LaAmCl4 (C2/c, #15) was studied in r2SCAN+rVV10, where its E(VB) − E(VB−1) in the spin channel of the valence-band maximum equals 0.01 eV.
Within r2SCAN+U, pyroxene CaMnGe2O6 is found to have an E(VB) − E(VB−1) in the spin channel of the valence-band maximum of 0.06 eV.
Within r2SCAN+rVV10, CsRuS2 (C2/m) is found to have an E(VB) − E(VB−1) in the spin channel of the valence-band maximum of 0.09 eV.
RbMgUBr6 (P-31c, #163) was studied in r2SCAN+U, where its E(VB) − E(VB−1) in the spin channel of the valence-band maximum equals 0.00 eV and its energy separation between the spin-up and spin-down valence-band maxima equals 2.46 eV.
K3Mg2NpS6 (C2/m) was studied in r2SCAN, where its E(VB) − E(VB−1) in the spin channel of the valence-band maximum equals 0.12 eV.
NpBr2Cl3 (Imm2) was studied in r2SCAN+rVV10, where its E(VB) − E(VB−1) in the spin channel of the valence-band maximum equals 0.00 eV.
Within r2SCAN+rVV10, Rb2BiNpTe4 (P2/m, #10) is found to have an E(VB) − E(VB−1) in the spin channel of the valence-band maximum of 0.10 eV.
Within r2SCAN, KHgRu2O8 (P-1) is found to have an E(VB) − E(VB−1) in the spin channel of the valence-band maximum of 0.16 eV.
CsMnInBr4 (P21/m) was studied in r2SCAN+U+rVV10, where its E(VB) − E(VB−1) in the spin channel of the valence-band maximum equals 0.04 eV.
Tl3CeBr6 (P21/c) was studied in r2SCAN+U, where its E(VB) − E(VB−1) in the spin channel of the valence-band maximum equals 0.00 eV and its energy separation between the spin-up and spin-down valence-band maxima equals 0.95 eV.
Ce7BBr12 (R-3, #148) was studied in r2SCAN+U, where its E(VB) − E(VB−1) in the spin channel of the valence-band maximum equals 0.28 eV.
Rb2ReI4Br2 (C2/m, #12) was studied in r2SCAN+rVV10, where its E(VB) − E(VB−1) in the spin channel of the valence-band maximum equals 0.08 eV.